DFT results

Pt substituting for Fe in Ni3Fe in I4/mmm (1 in 8) was studied in PBE, where its cell parameter a equals 3.557 Å, its cell parameter along the c axis equals 7.122 Å, its average distance from the dopant site to its 12 nearest neighbors equals 2.560 Å and its change in average atomic volume equals 1.322 %.

Within PBEsol, the (0001) surface of C40 NbSi2 in P6222 (8.8 Å film) is found to have a workfunction of 4.05 eV. Measurements on NbSi2 (P6222) find a work function of 4.19 eV (298 K).